HSE06 on r2SCAN geometries gives an O atom (bonded to 2 In and 1 Zn; 3.99 Å from the defect) at an O vacancy (charge +2; the missing O was bonded to 1 In, 1 Ga and 1 Zn; nearest metals Zn at 2.1 Å, In at 2.5 Å, Ga at 3.0 Å, Ga at 3.1 Å and Ga at 3.5 Å) in amorphous InGaZnO4 (cooled at 270 K/ps) (remark: such values missed their lab check; a learned potential made the glass) a C_Q(¹⁷O) of 5.40 MHz.